Computed values

Zr4N5, thin (100)-oriented layer, around 11 angstroms thick, outermost nitrogen swapped out for phosphorus by GGA-PBEsol → mean distance to the nearest neighbour 2.117 Å, height between the outermost atoms 11.57 Å, distance from a replaced site to the nearest atom of the rest of the film 2.401 Å
RhLaGe (space group C2/m), (001) facet, 10.4 Å thick by HSE (remark: doubtful: it includes the strain energy of another functional's geometry) → surface energy 0.84 J/m²
Al3Ga4P3As4 (space group R3m), neutral interstitial P (P(i)), 42-site supercell by r²SCAN+rVV10 (remark: doubtful) → net spin moment of the cell 0.333 μB, largest spin moment on one atom 0.048 μB
Fe2C (space group Pbcm), (010) facet, 9.7 Å thick by SevenNet-0 (machine-learned potential) → surface energy 2.85 J/m²
Al2Ga5P4As3 (space group R3m), substitutional Cd impurity at the Al site (Cd(Al)) (next to 1 As and 3 P), 1 out of 6 by r²SCAN → lattice constant a 3.939 Å, lattice constant c 67.42 Å, mean distance from the doped site to its 4 nearest neighbours 2.541 Å, change in volume per atom 0.959 %
Pd6ScGe2 (space group P-62m) by GGA-PBEsol → theoretical band gap 0.00 eV
Al3TiHf12 (space group P4/mmm), neutral interstitial Hf (Hf(i)), 32-atom supercell, referenced to the pure elements by GGA-PBEsol → formation energy 3.23 eV
ScRhPtIn (space group I-4m2) by mBEEF → density of states within about 0.2 eV of the Fermi level 0.269 states/eV per atom, mean Fermi velocity 7.543 10⁵ m/s
ScPt2Si2 (space group P4/nmm) by r²SCAN → volume 16.1 Å³ per atom
C15 Cr2Nb (space group Fd-3m), substitutional Sn impurity at the Cr site (Sn(Cr)), 1 out of 16 by r²SCAN → density of states within about 0.4 eV of the Fermi level 0.903 states/eV per atom
Au3Cu (space group Pm-3m), Y substituting for Au, 1 in 24 by vdW-DF3-opt1 → density of states within about 0.4 eV of the Fermi level 0.322 states/eV per atom
Ga4MgSr, thin (10-10)-oriented layer, around 12 Å in thickness, indices relative to the ordered structure's axes, outermost Ga exchanged for Al by r²SCAN (remark: doubtful) → density of states within about 0.2 eV of the Fermi level 0.409 states/eV per atom
AuLaSrGe (space group F-43m), neutral N interstitial (N(i)), 32-site supercell by r²SCAN → density of states within about 0.4 eV of the Fermi level 0.263 states/eV per atom
MgTiIrGa (space group F-43m), (110) surface, 10.9 Å film by r²SCAN+D3(BJ)+SOC (remark: doubtful: it includes the strain energy of another functional's geometry) → surface energy 2.18 J/m²
MoMgN2 (space group P63/mmc), substitutional Sn impurity at the Mo site (Sn(Mo)), 1 out of 8 by HSE (remark: doubtful: it includes the strain energy of another functional's geometry) → substitution energy 6.82 eV
α-cristobalite SiO2 (space group P41212) by HISS → theoretical widest gap near the Fermi level 8.558 eV, theoretical gap between filled and empty levels 8.558 eV [expt.: SiO2 (amorphous, fused silica): band gap 9.0 eV (298 K)]
Ba3SnCl2, (010) film, about 10 Å thick (on the ordered crystal's own axes), with Pb for the outermost Ba by r²SCAN → density of states within about 0.2 eV of the Fermi level 0.286 states/eV per atom
KAs4O6Br (space group P6/mmm), neutral He interstitial (He(i)), 36-site supercell by HSE → largest shift of a host atom 0.431 Å
CuNi3 (space group Imm2), (100) facet, 4.9 Å thick by r²SCAN → density of states within about 0.2 eV of the Fermi level 0.825 states/eV per atom, spin polarisation near the Fermi level -65.66 %, largest spin moment on one atom 0.898 μB
NbW2 (space group Cmmm), (010) surface, 13.5 Å film by r²SCAN → surface energy 2.98 J/m²
Mg4ZnCd3Te8 (space group C2) by SCAN+rVV10 (remark: doubtful: it includes the strain energy of another functional's geometry) → formation energy -0.70 eV per atom
Rh4Ir5 (space group Immm), (001) facet, 5.7 Å thick by r²SCAN → density of states within about 0.2 eV of the Fermi level 1.389 states/eV per atom
Ga6RhIr2 (space group P-3m1), neutral Ga-on-Rh antisite (Ga(Rh)), 36-atom supercell, referenced to the pure elements by OFR2 (remark: doubtful: it includes the strain energy of another functional's geometry) → formation energy 1.30 eV
GaIn2P2As (space group I-4m2) by HSEsol → theoretical smallest direct gap 1.101 eV
Hf4PdCu (space group P4/mmm) by PET-MAD-S 1.6 (machine-learned potential) (remark: without LO-TO splitting) → highest zone-center phonon frequency 158 cm⁻¹
AlGa3Ir4Ca2 (space group P-4m2), neutral Ga-site vacancy (V(Ga)) (4-fold site), 30-atom supercell, referenced to the pure elements by GGA-PBEsol → formation energy 2.16 eV
Ni2Cu3Al3 (space group P-62m), (10-10) surface, 5.6 Å film by GGA-PBEsol → surface energy 2.08 J/m²
IrGaAl4 (space group I41/amd) by HSE (remark: doubtful: it includes the strain energy of another functional's geometry) → formation energy -0.50 eV per atom
PtNi2Cu3 (space group P-6m2), (11-20) surface, 5.2 Å film by GGA-PBEsol → density of states within about 0.2 eV of the Fermi level 1.055 states/eV per atom, spin polarisation near the Fermi level -60.47 %, largest spin moment on one atom 0.558 μB
BaZrO3 (space group Imma), K substituting for Ba, 1 in 8 by HLE16 → theoretical widest gap near the Fermi level 3.603 eV, theoretical gap between filled and empty levels 0.000 eV [expt.: undoped BaZrO3 (cubic perovskite, Pm-3m): band gap 5.3 eV]
IrSr4O6 (space group R-3c), substitutional vanadium impurity at the Ir site, 1 out of 4 by r²SCAN → lattice constant a 9.718 Å, lattice constant c 11.87 Å, mean distance from the doped site to its 6 nearest neighbours 1.914 Å, change in volume per atom -0.474 %
Sn6Ru4Y (space group I-42m), (001) facet, 14.7 Å thick by BEEF-vdW → theoretical band gap 0.00 eV